KTlCl₂ [Fm3̄m, no. 225], (110)-oriented surface, 10.6 Å film by WC -> calculated band-gap energy 3.7 eV
Ca₂PtPd [Fm3̄m, no. 225], (110)-oriented surface, 7.3 Å film by r2SCAN+SOC -> surface energy σ 0.9 J/m²
KLiTlSb [R3m, no. 160] by rSCAN -> electron effective mass m* 0.29 m_0
Cd₃HgS₂Se₂ [R3m, no. 160], (112̄0)-oriented surface, 10.5 Å film by LDA (remark: doubtful: it includes the strain energy of another functional's geometry) -> surface energy σ 0.4 J/m²